DFT results

Crystal & Case & Theory & Remark & Activation barrier with respect to the separately adsorbed reactants [eV] \\
\hline
CH3OH* + O* → CH3O* + OH* step on the (10-15) surface of Ru & - & RPBE//rev-vdW-DF2 & the barrier may be too low, as DFT didn't follow the whole path & 0.65 \\
the reaction Si2H6* + Cl* → SiH3SiH2* + HCl* on Rh(111) precovered with 4.0 Cl per nm² & 1.01 nm² cell & r2SCAN+rVV10//rev-vdW-DF2 & the same calculation in rev-vdW-DF2 missed its lab check on clean surfaces' barriers; it may split as it lands; the path may rise further; only an estimate, as no saddle converged; the slab's lower magnetic state isn't used; further bonds break past the saddle; the top lies below the separated reactants or products & -0.02 \\
the reaction IrCl2* + H* → IrCl* + HCl* on Ir(111) & - & rev-vdW-DF2 & this method missed its lab check; a bond is so stretched that an adsorbate may be little more than its pieces & 1.01 \\
Langmuir–Hinshelwood step MoOCl4* + Si* → MoOCl3* + SiCl* on the (110) surface of Mo precovered with 10.7 Si per nm² & 1.12 nm² cell & optB88-vdW//rev-vdW-DF2 & the same calculation in rev-vdW-DF2 missed its lab check on clean surfaces' barriers; the surface itself rearranges; an adsorbed state may be short-lived; it may split as it lands; a ligand has nearly left the adsorbed molecule; only an estimate, as no saddle converged & 0.71 \\
the reaction Sc(Cp)* + H* → Sc* + CpH* on Al/Sc-terminated Al3Sc(111) & - & RPBE//rev-vdW-DF2 & the saddle is only one stage's, and another may be higher; DFT didn't follow the whole path & 3.09 \\
elementary step *H2O + *O → 2 *OH over Cu(111) & - & optB88-vdW//rev-vdW-DF2 & the same calculation in rev-vdW-DF2 missed its lab check; a lower minimum lies just before the saddle; the top lies below the separated reactants or products & -0.06 \\
H* + MoOCl4* → HCl* + MoOCl3* on Si-terminated tetragonal MoSi2(112) & - & optB88-vdW//rev-vdW-DF2 & the same calculation in rev-vdW-DF2 missed its lab check; the surface itself rearranges; further bonds break past the saddle & 2.13 \\
the reaction CH3N(C)CH2CNCH2* + O* → CH3N(C)CH2CNCH* + OH* on Ni(111) & - & optB88-vdW//rev-vdW-DF2 & the same calculation in rev-vdW-DF2 missed its lab check & 1.48 \\